DFT results

[HSE12s] MoCu₅ (space group P4/mmm), (110) facet, 5.4 Å thick (remark: doubtful: it includes the strain energy of another functional's geometry): surface formation energy = 1.79 J/m²
[HISS] CoPd₃Ni₄ (space group I4/mmm), (100) facet, 7.4 Å thick (remark: doubtful: it includes the strain energy of another functional's geometry): surface formation energy = 1.35 J/m²
[HISS] CoNiCu₂ (space group R3m), (112̄0) facet, 3.7 Å thick (remark: doubtful: it includes the strain energy of another functional's geometry): surface formation energy = 1.53 J/m²
[r2SCAN+rVV10+SOC] Sc₃Au₂Cu (space group P4/mmm), (110) facet, 7.0 Å thick (remark: doubtful: it includes the strain energy of another functional's geometry): surface formation energy = 1.50 J/m²
[hybrid DFT (HSE06)] Mg₂IrZn₂ (space group C2/c), (001) facet, 6.6 Å thick (remark: doubtful: it includes the strain energy of another functional's geometry): surface formation energy = 1.24 J/m²
[r2SCAN+D3(BJ)] MgSc₂Au₂ (space group P4/mbm), (100) facet, 19.1 Å thick: surface formation energy = 1.81 J/m²
[DFT-PBEsol] Ba₂SnBi₂ (space group Immm), (001) facet, 15.3 Å thick: surface formation energy = 0.68 J/m²
[r2SCAN+D3(BJ)-ATM] TiV₂ (space group I4/mmm), (110) facet, 6.4 Å thick: surface formation energy = 2.67 J/m²
[DFT-PBEsol] Mg₂LaZn₂Sn₂ (space group R3̄m), (112̄0) facet, 9.4 Å thick: surface formation energy = 0.74 J/m²
[PET-MAD-S 1.6 (machine-learned potential)] ZrRhGe (space group Pnma), (010) facet, 6.0 Å thick (remark: doubtful: the cells may differ in a second way, such as a distortion that only some of them made, so their differences needn't come from the stated change): surface formation energy = 2.13 J/m²
[rMS-RPBEl] Mg5Zr4 (space group I4/mmm), (100) surface, 9.8 Å film (remark: doubtful: it includes the strain energy of another functional's geometry): surface formation energy = 1.06 J/m²
[SevenNet-l3i5 (machine-learned potential)] MgAuSb (space group F4̄3m), (110) facet, 13.7 Å thick: surface formation energy = 0.40 J/m²